## (1 0 1)-oriented TlAlPo₂ surface (space group I4/mcm), film thickness 10.7 Å
HSE06 hybrid DFT results
E_vac − E_CBM: 3.62 eV

## W₄MoC₅ (space group P6̄m2), tantalum replacing tungsten (Ta_{W}) (site 1 of 2), site fraction 1/16
r2SCAN+SOC results
N(E) within ~0.4 eV of E_F: 0.187 states/eV per atom